Computed values

La2MoN3 (space group No. 71) by DFT-r2SCAN => Mo–N nearest-neighbor distance 2.01 Å, La–N nearest-neighbor distance 2.59 Å
AgTe2 (space group Pa-3) by r²SCAN+rVV10 => λ at the reflectance dip 410 nm, dip reflectance 28 %
HgZn2O3 (space group No. 43) by DFT-r2SCAN => stiffness matrix element C11 161 GPa, stiffness matrix element C12 99.9 GPa, stiffness matrix element C13 114 GPa, stiffness matrix element C22 177 GPa, stiffness matrix element C23 121 GPa, stiffness matrix element C33 136 GPa
FrHg3F9 (space group No. 191) by DFT-r2SCAN => lightness (L*) 48, a* value 16, yellowness (b*) 33, metric chroma C*ab 37
Cs2OSeCl4 (space group No. 63) by r²SCAN+rVV10 shifted to the HSE06 gap => refractive index in the long-wavelength limit 1.87, ion-clamped dielectric constant 3.51, refractive index at 589 nm 1.95, Δn (long-wavelength limit) 0.264, 589 nm birefringence 0.330, Abbe coefficient 15
Y5MgRh4 (space group No. 123) by DFT-r2SCAN => average net Bader charge per Y atom 1.53 e, average net Bader charge per Mg atom -0.43 e, average net Bader charge per Rh atom -1.80 e
SrIrCuGe2 (space group No. 119) by DFT-r2SCAN => electron occupation of the 4p subshell per germanium atom 3.2, mean energy of the filled germanium 4p states measured from the Fermi level -3.46 eV
BaRhSbF (space group No. 129) by DFT-r2SCAN => magnetic polarization J 0.040 T, spin polarization at EF 10 %